Calculated properties

At the DFT (PBEsol) level, Hf3Ti3CoSeS in P-6 (-1.6% biaxial strain in the (0001) plane) shows a volume of 15.6 Å³/atom.
According to r2SCAN meta-GGA, La4Y3AlO12 in P-1 (+2.4% biaxial strain in the (100) plane) has a volume of 14.6 Å³/atom.
At the r2SCAN meta-GGA level, LaIr2Ga2 in I4/mmm shows a lattice constant a of 4.305 Å, a lattice constant c of 10.16 Å, a density of 11.69 g/cm³ and a mean distance to the nearest neighbour of 2.644 Å.
According to PET-MAD-S 1.6 (machine-learned potential), Rb3VCO8 in Cm has a bulk modulus of 29 GPa.
At the DFT (PBEsol) level, Ga3PAs2 in I-4m2 shows an elastic constant C33 of 116.7 GPa, an elastic constant C44 of 58.68 GPa, a Poisson's ratio (Hill average) of 0.241, a Vickers hardness (empirical estimate) of 7.001 GPa, a longitudinal speed of sound in a polycrystal of 5.235 km/s and a transverse speed of sound in a polycrystal of 3.059 km/s.
According to r2SCAN meta-GGA, MnGeN2 in R-3m (remark: not the ground state) has a volume of 10.7 Å³/atom.
At the PET-MAD-S 1.6 (machine-learned potential) level, Cs3Cu2Cl3IBr in I-4m2 shows a volume of 34.6 Å³/atom.
According to DFT (PBEsol), Ga2AlAs3 in C222 has a lowest optical phonon at the zone centre (negative if imaginary) of 71.54 cm⁻¹.
At the PET-OMat-S (machine-learned potential) level, CuNb in Pm-3m (on the lattice of CuZr) (remark: without LO-TO splitting) shows a top optical phonon of 114 cm-1.
At the SCAN level, L12 Pt3Ag in Pm-3m (remark: doubtful) shows a density of states within about 0.2 eV of the Fermi level of 0.841 states/eV per atom.
According to DFT (PBEsol), LaFeO3 in Imma (-1.6% biaxial strain in the (001) plane) has a net moment of 0.56 μB/atom. As measured, unstrained LaFeO3 (orthorhombic perovskite, Pnma) has a saturation moment per atom of 0.0088 μB (single crystal, in a saturating field, weak ferromagnetic moment of canted antiferromagnet).
At the r2SCAN+rVV10 level, IrCo4Al5 in P4/mmm shows an energy of formation of -0.63 eV/atom.
At the r2SCAN+D3(BJ) level, C10H5ClO3 in P-1 (at 2 GPa) shows a lattice constant a of 3.614 Å, a lattice constant b of 5.643 Å, a lattice constant c of 18.03 Å, a density of 1.900 g/cm³, a mean distance to the nearest neighbour of 1.215 Å and a shortest distance from Cl to its first shell of neighbours of 1.731 Å.
According to DD-r2SCANH, C10H4F3NO2S in P21/c has a calculated smallest direct gap of 5.501 eV.
According to OFR2, Sc5SnTe4 in I4/m has a calculated band gap of 0.00 eV.
According to DFT (PBEsol), NaCrHfTe4 in Cm (spins alternating (001) planes) has a net moment of 0.00 μB/atom.